Simulation summary

With r²SCAN, we obtain for the (010) surface of BaNb2O6 (Pmma) (ending in half a plane of BaO2 over Nb2O4, from the bulk band edges) an ionization energy of 5.65 eV.